First-principles data

Formula; Symmetry; Theory; Result; experiment
Ag2ZnSnS4; I-4; r²SCAN; "density 4.77 g cm⁻³; energy relative to competing phases -12 meV atom⁻¹; cohesive energy per atom 3.28 eV/atom"; density 4.822 g/cm³ (pirquitasite, X-ray density, natural mineral)
Ta14Ni35Pd6Cu; Pm; r²SCAN; volume per atom 13 Å^3/atom; -